Calculated properties

1. tetragonal Sc₅Mg₄Rh (space group P4/mmm): DFT (r2SCAN) bare plasma frequency ωpl 3.62 eV, RMS Fermi velocity 3.69 ×10⁵ m/s, ρλ 15.2 ×10⁻¹⁶ Ω m², smallest principal plasma frequency 3.46 eV, maximum plasma frequency 3.69 eV, ρ0λ along the best axis 14.9 ×10⁻¹⁶ Ω m²
2. MgIrIn2 (space group Cmcm): DFT (r2SCAN) bare plasma frequency ωpl 4.84 eV, RMS Fermi velocity 7.11 ×10⁵ m/s, ρλ 15.7 ×10⁻¹⁶ Ω m², smallest principal plasma frequency 2.92 eV, maximum plasma frequency 6.11 eV, ρ0λ along the best axis 10.0 ×10⁻¹⁶ Ω m²
3. hexagonal ScTa₄S₈ (space group P6₃/mmc): DFT (r2SCAN) bare plasma frequency ωpl 2.08 eV, RMS Fermi velocity 3.08 ×10⁵ m/s, ρλ 36.8 ×10⁻¹⁶ Ω m², smallest principal plasma frequency 1.14 eV, maximum plasma frequency 2.42 eV, ρ0λ along the best axis 28.3 ×10⁻¹⁶ Ω m²
4. monoclinic Sc₅GeTe₅ (space group C2/m): r²SCAN+rVV10 bare plasma frequency ωpl 2.51 eV, RMS Fermi velocity 4.85 ×10⁵ m/s, ρλ 38.8 ×10⁻¹⁶ Ω m², smallest principal plasma frequency 2.34 eV, maximum plasma frequency 2.81 eV, ρ0λ along the best axis 32.1 ×10⁻¹⁶ Ω m²
5. monoclinic ZrV₂Ni₄As₄ (space group Pm): DFT (r2SCAN) bare plasma frequency ωpl 1.16 eV, RMS Fermi velocity 1.45 ×10⁵ m/s, ρλ 58.5 ×10⁻¹⁶ Ω m², smallest principal plasma frequency 0.57 eV, maximum plasma frequency 1.48 eV, ρ0λ along the best axis 38.4 ×10⁻¹⁶ Ω m²
6. Ca4Ga2Ge5 (space group P2/m): DFT (r2SCAN) bare plasma frequency ωpl 3.46 eV, RMS Fermi velocity 6.74 ×10⁵ m/s, ρλ 29.2 ×10⁻¹⁶ Ω m², smallest principal plasma frequency 3.15 eV, maximum plasma frequency 3.72 eV, ρ0λ along the best axis 24.7 ×10⁻¹⁶ Ω m²
7. tetragonal YCu₂Ge₂ (space group P4/nmm): DFT (r2SCAN) bare plasma frequency ωpl 4.90 eV, RMS Fermi velocity 6.71 ×10⁵ m/s, ρλ 14.7 ×10⁻¹⁶ Ω m², smallest principal plasma frequency 4.45 eV, maximum plasma frequency 5.11 eV, ρ0λ along the best axis 13.8 ×10⁻¹⁶ Ω m²
8. tetragonal BaAu₃Sn (space group I4mm): DFT (r2SCAN) bare plasma frequency ωpl 3.72 eV, RMS Fermi velocity 5.49 ×10⁵ m/s, ρλ 21.6 ×10⁻¹⁶ Ω m², smallest principal plasma frequency 3.40 eV, maximum plasma frequency 3.87 eV, ρ0λ along the best axis 20.2 ×10⁻¹⁶ Ω m²